Computed values

## HfTaPd6 (P63/mmc)
r²SCAN results
V_zz(Hf): 1.66 ×10²¹ V/m²
Hf-site field-gradient asymmetry parameter: 0.00
unsigned quadrupole coupling constant (QCC) of Hf: 135 MHz
highest-frequency Hf NQR line: 29.0 MHz
V_zz(Ta): -20.5 ×10²¹ V/m²
Ta-site field-gradient asymmetry parameter: 0.00

## CdCl6MgMn (P4_2nm, #102)
r2SCAN+U results
V_zz(Mg): 0.56 ×10²¹ V/m²
Mg-site field-gradient asymmetry parameter: 0.61
unsigned quadrupole coupling constant (QCC) of Mg: 2.68 MHz
highest-frequency Mg NQR line: 0.755 MHz
V_zz(Cd): -2.43 ×10²¹ V/m²
Cd-site field-gradient asymmetry parameter: 0.79

## CsCo2PaO6 (Cmcm)
r2SCAN+U results
V_zz(Cs): -13.3 ×10²¹ V/m²
Cs-site field-gradient asymmetry parameter: 0.95
unsigned quadrupole coupling constant (QCC) of Cs: 1.10 MHz
highest-frequency Cs NQR line: 0.213 MHz
V_zz(Co): 8.83 ×10²¹ V/m²
Co-site field-gradient asymmetry parameter: 0.77

## AlCa2Pt4Zn3 (P-4m2, #115)
r²SCAN results
V_zz(Ca): 0.65 ×10²¹ V/m²
Ca-site field-gradient asymmetry parameter: 0.69
unsigned quadrupole coupling constant (QCC) of Ca: 0.638 MHz
highest-frequency Ca NQR line: 0.130 MHz
V_zz(Al): -0.05 ×10²¹ V/m²
Al-site field-gradient asymmetry parameter: 0.00

## MnN (P63/mmc)
r²SCAN results
V_zz(Mn): -2.31 ×10²¹ V/m²
Mn-site field-gradient asymmetry parameter: 0.02
unsigned quadrupole coupling constant (QCC) of Mn: 18.4 MHz
highest-frequency Mn NQR line: 5.52 MHz
V_zz(N): -1.41 ×10²¹ V/m²
N-site field-gradient asymmetry parameter: 0.97

## C4Na2O8Sn (C2/c, #15)
r²SCAN results
V_zz(Na): -0.86 ×10²¹ V/m²
Na-site field-gradient asymmetry parameter: 0.66
unsigned quadrupole coupling constant (QCC) of Na: 2.15 MHz
highest-frequency Na NQR line: 1.15 MHz
V_zz(Sn): -21.4 ×10²¹ V/m²
Sn-site field-gradient asymmetry parameter: 0.51

## Cl7InMg2Rb2 (I4/mmm, #139)
r2SCAN+rVV10 results
V_zz(Rb): -1.10 ×10²¹ V/m²
Rb-site field-gradient asymmetry parameter: 0.00
unsigned quadrupole coupling constant (QCC) of Rb: 3.55 MHz
highest-frequency Rb NQR line: 1.78 MHz
V_zz(Mg): -0.27 ×10²¹ V/m²
Mg-site field-gradient asymmetry parameter: 0.00

## Y2Co2SnGeC (Cm)
r²SCAN results
V_zz(C): -3.05 ×10²¹ V/m²
C-site field-gradient asymmetry parameter: 0.36

## F6KRbRu (P312, #149)
r²SCAN results
V_zz(Rb): 0.74 ×10²¹ V/m²
Rb-site field-gradient asymmetry parameter: 0.22
unsigned quadrupole coupling constant (QCC) of Rb: 2.39 MHz
highest-frequency Rb NQR line: 1.20 MHz
V_zz(K): 2.50 ×10²¹ V/m²
K-site field-gradient asymmetry parameter: 0.01

## GaMoO6V (P4_2nm, #102)
r2SCAN+U results
V_zz(Ga): -4.24 ×10²¹ V/m²
Ga-site field-gradient asymmetry parameter: 0.68
unsigned quadrupole coupling constant (QCC) of Ga: 17.5 MHz
highest-frequency Ga NQR line: 9.40 MHz
V_zz(V): 4.40 ×10²¹ V/m²
V-site field-gradient asymmetry parameter: 0.31

## Sr2TeF2 (I4/mmm)
r²SCAN results
V_zz(F): 0.27 ×10²¹ V/m²
F-site field-gradient asymmetry parameter: 0.00

## AgO8Pd4 (R-3m, #166)
r²SCAN results
V_zz(Ag): -2.89 ×10²¹ V/m²
Ag-site field-gradient asymmetry parameter: 0.00